- IGZO (InGaZnO₄) [P2/m], Zn_In center, Ga and Zn ordered in rows, charge +1, spin 1, on the In site with 6 O at a mean 2.19 Å, about Cs symmetry, nucleus: Zn with 4 O at 1.95 to 2.06 Å, 2.06 Å from the atom with the most spin, mean of 2 alike: HSE06 (remark: the isotropic part lacks core polarization) isotropic part of the zinc-67 hyperfine coupling -18.1 MHz, axial component (A∥ − A_iso)/2 of the ⁶⁷Zn hyperfine tensor 2.65 MHz
- H-covered Si(100)-p(2×1) with all dimers doubly occupied (one H per dimer Si), Si atom (in SiH2; bonded to 2 H, and to 2 Si of the surface) of reacted SiH2 (inserted into a surface Si-Si bond), surface coverage 0.85 nm⁻²: r²SCAN on r²SCAN+rVV10 geometries (remark: other products may be lower) atoms-in-molecules (AIM) charge on Si in the ground state 1.23 e, final-state partial charge on Si from Bader analysis, including the charge of the core hole 0.03 e, Bader electron gain ΔN of the adsorbate in response to core ionization (overestimates the transferred charge) 1.45
- tetragonal (P42/nmc) ZrO2 with Y on 6.25% of the cation sites, compensating vacancies on 1.56% of the O sites and uncompensated vacancies on 3.12% of the O sites, stress-free, one quasi-random Zr30Y2O61 cell: r²SCAN+rVV10 average Born effective charge of Y 4.02 e, average Born effective charge of Zr 5.31 e, average Born effective charge of O -2.74 e
- the gas-phase reaction ZrCl3(Me-amd) → ZrCl2(Me-amd) + Cl, Me-amd: N,N'-dimethylacetamidinato: ωB97M-V//PBE0-D3(BJ) (remark: not checked against measurements) bond-breaking enthalpy at 298 K 460.5 kJ mol⁻¹, ΔG (298 K, 1 bar) 424 kJ mol⁻¹, ΔG (500 K, 1 bar) 398 kJ mol⁻¹, ΔG (700 K, 1 bar) 373 kJ mol⁻¹